Task: estimate the r²SCAN+rVV10 result for Sb₂Te₃ (No. 12).
Answer: m_e* (7° from [101̄]) 0.067 mₑ, electron effective mass along the b axis 0.94 mₑ and m_e* (14° from [101]) 1.3 mₑ

Task: estimate the r²SCAN+rVV10 result for cesium silver plutonium sulfide (CsAgPuS₃) (No. 63).
Answer: electron mass parallel to the a-axis 3.5 mₑ and electron effective mass along the c axis 9.2 mₑ

Q: What does r²SCAN+U give for NaLiUCl6 (P-31c)?
A: The m_e* in the ab plane is 45 mₑ.

Task: estimate the r²SCAN+rVV10 result for C20H16FeN6O10 (P-1).
Answer: electron effective mass in a direction tilted 17 degrees from the c axis 2.5 mₑ, m_e* (16° from [11̄0]) 6.8 mₑ and m_e* (14° from [110]) 11 mₑ

Q: What does r²SCAN+rVV10 give for Rb2NbSe2S (C2/m)?
A: The m_e* (14° from [101]) is 0.99 mₑ, the electron effective mass along the b axis is 2.5 mₑ and the m_e* (9° from [101̄]) is 2.6 mₑ.

Task: estimate the r²SCAN+rVV10 result for Li3Ba2USe6 (C2/m).
Answer: electron mass 2° off the a-axis 5.8 mₑ, electron effective mass along the b axis 9.5 mₑ and m_e* at 2° from the ab-plane normal 46 mₑ

Task: estimate the DFT-r2SCAN result for lanthanum rhodium oxide (La₄Rh₄O₁₁) (No. 6).
Answer: electron effective mass along the b axis 0.094 mₑ, electron effective mass in a direction tilted 2 degrees from the c axis 21 mₑ and conduction-band effective mass 2° off the bc-plane normal 27 mₑ

Task: estimate the r²SCAN+U result for ZnFeP₂O₇ (No. 2).
Answer: conduction-band effective mass 13° off the bc-plane normal 0.73 mₑ, electron effective mass in a direction tilted 4 degrees from the c axis 0.79 mₑ and effective electron mass along a direction 17° from [010] 0.96 mₑ

Q: What does r²SCAN+rVV10 give for SnGeTe₂ (No. 166)?
A: The m_e* in the ab plane is 0.18 mₑ and the electron effective mass along the c axis is 0.080 mₑ.

Q: What does r²SCAN+U give for Mn3Cr3Te2O16 (P1)?
A: The m_e* (5° from [101̄]) is 1.4 mₑ, the m_e* (31° from [11̄0]) is 1.7 mₑ and the effective electron mass along a direction 23° from [010] is 10 mₑ.

Q: What does r²SCAN+rVV10 give for potassium palladium iodide (K₂PdI₄) (No. 139)?
A: The m_e* in the ab plane is 0.44 mₑ and the electron effective mass along the c axis is 50 mₑ.

Task: estimate the r²SCAN+rVV10 result for C₁₂H₈Ca₂O₆ (No. 14).
Answer: m_e* at 2° from the ab-plane normal 2.5 mₑ and electron mass 2° off the a-axis 20 mₑ

Q: What does DFT-r2SCAN give for MgIn₂GeN₄ (No. 121)?
A: The m_e* in the ab plane is 0.14 mₑ and the electron effective mass along the c axis is 0.17 mₑ.

Q: What does r²SCAN+U+rVV10 give for Al2CrCl8 (Pca21)?
A: The electron effective mass along the c axis is 14 mₑ and the electron mass parallel to the a-axis is 43 mₑ.

Q: What does DFT-r2SCAN give for YTiSbO6 (P312)?
A: The m_e* in the ab plane is 0.91 mₑ and the electron effective mass along the c axis is 3.7 mₑ.

Task: estimate the r²SCAN+rVV10 result for LaBiS3 (P21/m).
Answer: electron effective mass along the b axis 0.61 mₑ, conduction-band effective mass 27° off the bc-plane normal 1.5 mₑ and m_e* (3° from [101̄]) 2.8 mₑ

Q: What does r²SCAN+U+rVV10 give for YFe2Br8 (Cm)?
A: The electron effective mass along the b axis is 14 mₑ and the electron effective mass along the c axis is 16 mₑ.

Task: estimate the r²SCAN+U result for lithium scandium vanadium oxide (Li₃Sc₂VO₆) (No. 2).
Answer: m_e* (22° from [111]) 1.8 mₑ, m_e* (15° from [101̄]) 3.2 mₑ and m_e* (13° from [11̄0]) 8.9 mₑ

Q: What does DFT-r2SCAN give for Na₂S₂O₅ (No. 14)?
A: The conduction-band effective mass 7° off the bc-plane normal is 1.8 mₑ, the electron effective mass along the b axis is 2.4 mₑ and the electron effective mass in a direction tilted 7 degrees from the c axis is 6.5 mₑ.

Task: estimate the DFT-r2SCAN result for rubidium sodium chromium hydride (RbNa₂CrH₆) (No. 58).
Answer: electron effective mass along the b axis 0.49 mₑ, electron mass parallel to the a-axis 0.76 mₑ and electron effective mass along the c axis 1.2 mₑ

Q: What does DFT-r2SCAN give for LaBiO3 (R3c)?
A: The m_e* in the ab plane is 1.5 mₑ and the electron effective mass along the c axis is 0.92 mₑ.

Task: estimate the DFT-r2SCAN result for KLiZnP₂O₇ (No. 26).
Answer: electron mass parallel to the a-axis 0.52 mₑ, electron effective mass along the c axis 0.56 mₑ and electron effective mass along the b axis 0.57 mₑ

Q: What does r²SCAN+rVV10 give for potassium lutetium telluride (KLuTe₂) (No. 194)?
A: The m_e* in the ab plane is 0.41 mₑ and the electron effective mass along the c axis is 0.67 mₑ.

Task: estimate the r²SCAN+U result for YCrO4 (I4122).
Answer: m_e* in the ab plane 7.0 mₑ and electron effective mass along the c axis 2.3 mₑ

Task: estimate the r²SCAN+rVV10 result for sodium gold thorium telluride (NaAuThTe₃) (No. 63).
Answer: electron mass parallel to the a-axis 0.45 mₑ, electron effective mass along the b axis 0.92 mₑ and electron effective mass along the c axis 1.7 mₑ

Q: What does r²SCAN+rVV10 give for K3InBr4 (I4/mmm)?
A: The m_e* in the ab plane is 0.34 mₑ and the electron effective mass along the c axis is 2.3 mₑ.

Task: estimate the r²SCAN+U result for RbVP₂O₇ (No. 14).
Answer: electron effective mass along the c axis 4.5 mₑ and electron effective mass along the b axis 9.2 mₑ

Q: What does r²SCAN+U+rVV10 give for Ge₂MoF₈ (No. 2)?
A: The m_e* (4° from [110]) is 5.3 mₑ, the m_e* at 7° from the ab-plane normal is 8.6 mₑ and the m_e* (6° from [11̄0]) is 30 mₑ.

Task: estimate the r²SCAN+U result for Ce₂BrCl₅ (No. 6).
Answer: electron effective mass along the b axis 30 mₑ

Task: estimate the DFT-r2SCAN result for RbRhIO₆ (No. 149).
Answer: m_e* in the ab plane 4.2 mₑ

Task: estimate the r²SCAN+rVV10 result for rubidium iron selenide (RbFe₂Se₃) (No. 63).
Answer: electron effective mass along the c axis 3.5 mₑ, electron effective mass along the b axis 4.9 mₑ and electron mass parallel to the a-axis 5.2 mₑ

Q: What does r²SCAN+U+rVV10 give for NH₄VBr₃ (No. 173)?
A: The m_e* in the ab plane is 4.6 mₑ and the electron effective mass along the c axis is 15 mₑ.